DFT results

Task: estimate the PBEsol+DMFT result for a (11-20) slab of SrCoGe2 in R-3m (4.0 Å thick film).
Answer: largest lasting moment of a d shell in the paramagnet 0.646 μB, largest instantaneous moment of a d shell 1.456 μB and mass enhancement of the quasiparticles 1.880

Q: What does hybrid DFT (HSE06) give for the (100) surface of MgCu2GeSe4 in I-42m (8.6 Å film)?
A: The surface energy is 0.79 J/m².

Q: What does DFT (PBEsol) give for Hf2RhAu3 in P4mm (remark: without LO-TO splitting)?
A: The highest zone-center phonon is 171 cm⁻¹.

Task: estimate the DFT (r2SCAN) result for Ti4CuAg5 in Amm2.
Answer: volume 16.6 Å³ per atom